Calculated properties

[r2SCAN] Yb3Ge5/InGaAs2(001) metal-semiconductor junction: interface energy E_int = -0.17 J/m2